Calculated properties

amorphous InGaZnO4 of low density (5.24 g/cm³), O atom (bonded to 1 In and 2 Ga; 2.79 Å from the defect) at an O vacancy holding one H (charge -1; as H on metal; the missing O was bonded to 2 Ga and 1 Zn; nearest metals Ga at 1.8 Å, Zn at 2.0 Å, Ga at 2.8 Å, Zn at 3.1 Å and Zn at 3.6 Å)
functional: HSE06 on r2SCAN geometries
remark: such values missed their lab check; a learned potential made the glass; it may ionize in a larger cell; metals trap two of the electrons, and in HSE06 such forms are almost never as stable as charge +1
¹⁷O quadrupole coupling C_Q (eQV_zz/h): 5.31 MHz

amorphous multicomponent oxide with In, Ga and Zn cations in a mole ratio of 1:1:2, O atom (bonded to 3 In and 1 Zn; 2.59 Å from the defect) at interstitial H (charge +1; as a hydroxyl; nearest metals Zn at 2.3 Å, In at 2.6 Å, In at 2.8 Å, Ga at 2.8 Å and Zn at 3.3 Å)
functional: LAK on r2SCAN geometries
remark: such values missed their lab check; a learned potential made the glass
¹⁷O quadrupole coupling C_Q (eQV_zz/h): 3.04 MHz

amorphous gallium zinc oxide with an atomic Ga:Zn ratio of 2:1, O atom (neighbours Ga at 1.85 Å (which has 4 O), Ga at 1.86 Å (4 O), Ga at 1.93 Å (3 O); 3.13 Å from the defect) at an O vacancy (charge 0; the missing O was bonded to 3 Ga; nearest metals Ga at 1.4 Å, Ga at 1.6 Å, Ga at 2.3 Å, Ga at 3.4 Å and Zn at 3.4 Å)
functional: LAK on r2SCAN geometries
remark: such values missed their lab check; a learned potential made the glass
¹⁷O quadrupole coupling C_Q (eQV_zz/h): 5.65 MHz
asymmetry parameter η of the electric field gradient tensor: 0.19

amorphous indium zinc oxide with an atomic In:Zn ratio of 1:3, O atom (bonded to 4 In; 3.81 Å from the defect) at an O vacancy (charge 0; the missing O was bonded to 2 In and 2 Zn; nearest metals Zn at 1.6 Å, Zn at 1.8 Å, In at 1.9 Å, In at 2.8 Å and Zn at 2.9 Å)
functional: DFT-r2SCAN
remark: such values missed their lab check; a learned potential made the glass
¹⁷O quadrupole coupling C_Q (eQV_zz/h): 3.56 MHz
asymmetry parameter η of the electric field gradient tensor: 0.88